Calculated properties

| Formula | Case | Theory | Remark | Total ionisation cross section σ_ion for 50 eV electrons [Å²] | Total ionisation cross section σ_ion for 70 eV electrons [Å²] | Total ionisation cross section σ_ion for 100 eV electrons [Å²] | Total ionisation cross section σ_ion for 200 eV electrons [Å²] | Total ionisation cross section σ_ion for 500 eV electrons [Å²] | Total ionisation cross section σ_ion for 1000 eV electrons [Å²] |
|---|---|---|---|---|---|---|---|---|---|
| gaseous FeCpMe(CO)2 | name: dicarbonyl(cyclopentadienyl)(methyl)iron | binary-encounter-Bethe (BEB) theory on G0W0 levels//ωB97X-D3(BJ) | not checked against measurements | 22.5 | 24.5 | 24.7 | 20.7 | 12.8 | 7.90 |
| gaseous Mo(NtBu)2 | name: bis(tert-butylimido)molybdenum | binary-encounter-Bethe (BEB) theory on G0W0 levels//ωB97X-D3(BJ) | not checked against measurements; a ground state's spin is unsure | 33.6 | 35.1 | 33.9 | 26.6 | 15.5 | 9.36 |